Computed values

Task: estimate the r2SCAN result for Ac3PN5 [I4/mcm].
Answer: Fermi-level DOS projected onto Ac 6d orbitals (per eV per Ac atom) 0.071, Fermi-level DOS projected onto Ac 5f orbitals (per eV per Ac atom) 0.052, Fermi-level DOS projected onto P 3p orbitals (per eV per P atom) 0.002 and Fermi-level DOS projected onto N 2p orbitals (per eV per N atom) 0.44

Task: estimate the r2SCAN result for Hf4CoGa3 [Pmm2].
Answer: Fermi-level DOS projected onto Hf 5d orbitals (per eV per Hf atom) 0.74, Fermi-level DOS projected onto Co 3d orbitals (per eV per Co atom) 0.43, Fermi-level DOS projected onto Ga 4s orbitals (per eV per Ga atom) 0.008 and Fermi-level DOS projected onto Ga 4p orbitals (per eV per Ga atom) 0.21

Task: estimate the r2SCAN result for Sc2MnPtC [P4/mmm].
Answer: Fermi-level DOS projected onto Sc 3d orbitals (per eV per Sc atom) 0.36, Fermi-level DOS projected onto Mn 3d orbitals (per eV per Mn atom) 0.25, Fermi-level DOS projected onto Pt 5d orbitals (per eV per Pt atom) 0.16 and Fermi-level DOS projected onto C 2p orbitals (per eV per C atom) 0.078

Task: estimate the r2SCAN result for La3Mg4Si4 [Immm].
Answer: Fermi-level DOS projected onto La 5d orbitals (per eV per La atom) 1.06, Fermi-level DOS projected onto La 4f orbitals (per eV per La atom) 0.072 and Fermi-level DOS projected onto Si 3p orbitals (per eV per Si atom) 0.14

Q: What does r2SCAN give for BaAg3Al5 [Cmcm]?
A: The Fermi-level DOS projected onto Ba 5d orbitals (per eV per Ba atom) is 0.49, the Fermi-level DOS projected onto Ag 4d orbitals (per eV per Ag atom) is 0.054 and the Fermi-level DOS projected onto Al 3p orbitals (per eV per Al atom) is 0.32.

Q: What does r2SCAN give for Ba2RhIr3Sb4 [P-4m2]?
A: The Fermi-level DOS projected onto Ba 5d orbitals (per eV per Ba atom) is 0.39, the Fermi-level DOS projected onto Rh 4d orbitals (per eV per Rh atom) is 0.73, the Fermi-level DOS projected onto Ir 5d orbitals (per eV per Ir atom) is 0.48, the Fermi-level DOS projected onto Sb 5s orbitals (per eV per Sb atom) is 0.024 and the Fermi-level DOS projected onto Sb 5p orbitals (per eV per Sb atom) is 0.34.

Q: What does r2SCAN give for Pd4AgAl [P4/mmm]?
A: The Fermi-level DOS projected onto Pd 4d orbitals (per eV per Pd atom) is 0.40, the Fermi-level DOS projected onto Ag 4d orbitals (per eV per Ag atom) is 0.060 and the Fermi-level DOS projected onto Al 3p orbitals (per eV per Al atom) is 0.29.

Q: What does r2SCAN give for TaRhCu2 [I-4m2]?
A: The Fermi-level DOS projected onto Ta 5d orbitals (per eV per Ta atom) is 1.27, the Fermi-level DOS projected onto Rh 4d orbitals (per eV per Rh atom) is 0.28 and the Fermi-level DOS projected onto Cu 3d orbitals (per eV per Cu atom) is 0.12.